Calculated properties

Within r2SCAN meta-GGA, the (111) surface of Hf2TcAl intermetallic (space group #225) is found to have a surface energy of 2.14 J/m2.